Simulation summary

crystal	symmetry	method	lowest Γ-point phonon frequency excluding acoustic modes (imaginary reported as negative) [cm^-1]
Pt2ScY	P4/mmm	PET-OMAD-S (machine-learned potential)	69.94
Ru2PtCoSi5	P3m1	PET-OMat-S (machine-learned potential)	68.44